| compound | space group | measured | method | calculated bandgap energy [eV] |
|---|---|---|---|---|
| Rb3ReO5 | P-1 | - | r2SCAN0 | 5.4 |
| Cu$_3$Zn$_2$Ga | P2/c | - | r2SCAN meta-GGA | 0.0 |
| Na2LiP7 | P-1 | - | r2SCAN meta-GGA | 2.4 |
| silicon(IV) oxide (SiO$_2$) | P6/mcc | SiO2 (hexagonal, P3121): band gap 8.9 eV (direct) | r2SCAN meta-GGA | 6.2 |
| KVCl$_6$ | C2/c | - | HSE06 hybrid DFT | 1.8 |
| Hg$_3$CdAu$_8$O$_{16}$ | P-4 | - | r2SCAN+rVV10 | 1.3 |
| Tl$_2$GeTe$_3$ | Pnma | - | HSE06 hybrid DFT | 0.8 |
| ScAsS | P4/nmm | - | r2SCAN meta-GGA | 0.0 |
| KGe$_2$Si$_5$Sb | R3m | - | HSE06 hybrid DFT | 0.0 |
| SbAs$_3$O$_6$ | P2$_1$3 | - | HSE06 hybrid DFT | 4.8 |
| CsAgIn2Te4 | P3121 | - | r2SCAN meta-GGA | 0.6 |
| MgZn$_3$Ti$_4$O$_{12}$ | R3 | - | HSE06 hybrid DFT | 4.7 |
| Zn2TeSe | P-4m2 | ZnSe0.5Te0.5 (alloy, F-43m): band gap 2.3 eV | HSE06 hybrid DFT | 2.0 |
| Na$_2$Co$_2$GeO$_6$ | C2/m | - | HSE06 hybrid DFT | 4.8 |
| KNaLiP$_7$ | P2$_1$2$_1$2$_1$ | - | HSE06 hybrid DFT | 3.0 |
| InAl3As4 | P-43m | - | HSE06 hybrid DFT | 2.2 |